Simulation summary

| compound | space group | functional | result |
|---|---|---|---|
| La2Ni9Zn | Cmmm, orthorhombic | r²SCAN | DOS(E_F) 0.71 per eV per atom |
| Y2MgRhO6 | P21/c, monoclinic | r²SCAN | site-averaged Rh spin moment (incl. induced contributions) 1 Bohr magnetons |